Calculated properties

| crystal | symmetry | case | method | result |
|---|---|---|---|---|
| AlInZr4C2 | #187 | in the unit cell of Zr4CdAlC2 | DFT-PBE | average nearest-neighbour interatomic distance 2.507 Å; In-site bond length averaged over the 12 nearest neighbours 3.272 Å |
| ScHf5 | P-62m | at 2 GPa | PET-MAD-S 1.6 (machine-learned potential) | cell volume per atom 22.2 A^3/atom |
| NiCoSi2 | #25 | - | DFT-PBEsol | cell volume per atom 11.1 A^3/atom |
| AlGa2GdO6 | #146 | in the unit cell of InGa2AlO6 | hybrid DFT (HSE06) | net spin moment 0.70 μ_B/atom |
| Sn4S3Se4Te | #156 | -3% uniaxial deformation along [0001] | r2SCAN+D3(BJ) | theoretical band gap 0.00 eV |
| PtH4 | #109 | - | DFT-PBEsol | cell volume per atom 7.7 A^3/atom |
| In4TeSeS2 | #156 | - | DFT (LDA) | cell volume per atom 27.8 A^3/atom |
| Zr4CN3 | #221 | -1.2% biaxial strain parallel to (001) | PET-MAD-S 1.6 (machine-learned potential) | elastic strain energy 6.111 meV atom⁻¹; average in-plane stress (tensile positive) -6.842 GPa |